Ir4LiSi3Th2 (space group P-4m2) was studied in r²SCAN, where its number of electrons in occupied 3p states per Si atom equals 2.8 and its centre of gravity of the occupied Si 3p states with respect to the Fermi energy equals -4.06 eV.
Within r²SCAN, Pd5Pt6Sb (space group Immm) is found to have an orbital-resolved DOS at EF for Pd 4d (eV⁻¹ per Pd atom) of 1.14, an orbital-resolved DOS at EF for Pt 5d (eV⁻¹ per Pt atom) of 1.26, an orbital-resolved DOS at EF for Sb 5s (eV⁻¹ per Sb atom) of 0.19 and an orbital-resolved DOS at EF for Sb 5p (eV⁻¹ per Sb atom) of 0.19.
Within r²SCAN, CuHfNaSe2Te (space group Cmcm) is found to have a heat of formation of -1.08 eV/atom.
HfMoTiZn (space group P4mm) was studied in r²SCAN, where its mean Hf Bader volume equals 15.6 Å³, its mean Ti Bader volume equals 11.3 Å³, its mean Mo Bader volume equals 21.6 Å³ and its mean Zn Bader volume equals 19.3 Å³.